First-principles data

Calculations on zirconium molybdenum telluride (Zr$_{6}$MoTe$_{2}$) (space group P$\bar{6}$2m) with PBEsol yield a D$_{calc}$ of 7.82 g/cc and a total density of states (TDOS) at E$_{F}$ of 1.24 per eV per atom.